First-principles data

When carbon-site vanadium in 4H-silicon carbide (4H phase, V displaced from the quasi-cubic C site into an interstitial-vacancy-like geometry, +3 charge state, 1×10²⁰ defects per cm³, without phonon-electron scattering, isotropic average) is calculated with PBEsol (partly with r2SCAN force constants) + T-matrix and Boltzmann transport (remark: the same calculation in r2SCAN missed its lab check on dopants that give free carriers; the defect's scattering is probably a little low; from a small supercell, whose images affect the defect strongly), the κL (300 K, boundary MFP 20 nm) is 19.9 W/(m K), the κL (300 K, boundary MFP 100 nm) is 35.7 W/(m K) and the κL (300 K, boundary MFP 1000 nm) is 57.6 W/(m K).